Calculated properties

Calculations on free-standing defect-free H-phase WSe2 monolayer with one Ta adatom, at 2% biaxial tensile strain (adsorbed state, 81-atom supercell of the sheet) with HSE06+rVV10 on r2SCAN+rVV10 geometries yield a highest filled level relative to the vacuum (on the atom's side) of -4.52 eV and a lowest empty level relative to the vacuum (on the atom's side) of -3.80 eV.
With r2SCAN+rVV10, we obtain for one V atom on free-standing monolayer 1H-WS2 with O in place of one S of the upper face (where it lands from above, in a periodic sheet of 81 atoms) a highest filled level relative to the vacuum (on the atom's side) of -4.59 eV and a lowest empty level relative to the vacuum (on the atom's side) of -3.92 eV.
Calculations on Hf single atom + 21.8° 5/7 tilt GB (N-N bonds) in free-standing h-BN monolayer (binding site reached from above, in-plane periodic sheet, 96 atoms per cell excluding the adatom) with HSE06+rVV10 on r2SCAN+rVV10 geometries (remark: the cell has a second, opposite boundary) yield a highest filled level relative to the vacuum (on the atom's side) of -3.95 eV and a lowest empty level relative to the vacuum (on the atom's side) of -2.17 eV.
Calculations on one Sr atom on free-standing monolayer 1T-ZrS2 with one S vacancy in the upper face (where it lands from above, in a periodic sheet of 47 atoms) with r2SCAN+rVV10 (remark: the spin state depends on the k-mesh) yield a highest filled level relative to the vacuum (on the atom's side) of -4.24 eV and a lowest empty level relative to the vacuum (on the atom's side) of -4.14 eV.
Calculations on lone zirconium adatom on suspended monolayer 1H-MoSe2 with one Mo and three of its coordinating Se atoms missing, cut from the upper surface (binding site reached from above, in-plane periodic sheet, 77 atoms per cell excluding the adatom) with r2SCAN+rVV10 yield a highest filled level relative to the vacuum (on the atom's side) of -5.37 eV and a lowest empty level relative to the vacuum (on the atom's side) of -4.85 eV.
With r2SCAN+rVV10, we obtain for single Ca atom on freestanding 1H-phase MoSe2 monolayer with two Se vacancies on opposite faces at nearest sites (adsorbed state, 79-atom supercell of the sheet) a highest filled level relative to the vacuum (on the atom's side) of -4.47 eV and a lowest empty level relative to the vacuum (on the atom's side) of -3.76 eV.
Calculations on Pb adatom on free-standing 1T-phase PtSe2 monolayer with a single Pt monovacancy (binding site reached from above, in-plane periodic sheet, 47 atoms per cell excluding the adatom) with r2SCAN+rVV10 yield a highest filled level relative to the vacuum (on the atom's side) of -5.06 eV and a lowest empty level relative to the vacuum (on the atom's side) of -4.36 eV.
With r2SCAN+rVV10, we obtain for Sr adatom on a free-standing 1H-MoS2 monolayer with two neighbouring V_S2 column vacancies, top and bottom S missing in each (adsorbed state, 77-atom supercell of the sheet) a highest filled level relative to the vacuum (on the atom's side) of -4.76 eV and a lowest empty level relative to the vacuum (on the atom's side) of -4.15 eV.
Calculations on one Sr atom on free-standing monolayer 1H-MoTe2 with two Te vacancies, one in each face and as close as they can be (where it lands, in a periodic sheet of 61 atoms) with HSE06+rVV10 on r2SCAN+rVV10 geometries yield a highest filled level relative to the vacuum (on the atom's side) of -4.54 eV and a lowest empty level relative to the vacuum (on the atom's side) of -3.34 eV.
With r2SCAN+rVV10, we obtain for free-standing defect-free H-phase MoS2 monolayer with one Ta adatom, at 4% biaxial tensile strain (adsorbed state, 81-atom supercell of the sheet) a highest filled level relative to the vacuum (on the atom's side) of -5.11 eV and a lowest empty level relative to the vacuum (on the atom's side) of -4.81 eV.
With HSE06+rVV10 on r2SCAN+rVV10 geometries, we obtain for Sc adatom on free-standing single-layer hexagonal BN with an SW defect (binding site reached from above, in-plane periodic sheet, 72 atoms per cell excluding the adatom) a highest filled level relative to the vacuum (on the atom's side) of -4.25 eV and a lowest empty level relative to the vacuum (on the atom's side) of -2.48 eV.